Calculated properties

- YNi2Al3 [P6/mmm, No. 191]: DFT (PBEsol) E_form -0.64 eV atom⁻¹